Simulation summary

otherwise clean InSb(110), reaction H2(g) + Cl* → H* + HCl(g) (exchange with a surface group; the molecule's H atom bonds to the surface group's Cl atom, and the rest of the molecule stays on the surface) at a surface In atom, a neighbouring Sb bears H, 1.80 nm² cell
functional: RPBE//r²SCAN+rVV10
remark: not checked against measurements
ΔE‡ (from the adsorbed state): 1.07 eV
apparent barrier referenced to separated reactants: 1.09 eV
reverse activation energy from the adsorbed products: 0.08 eV
maximum uphill energy along the full pathway through desorption, from any state to any later one: 1.09 eV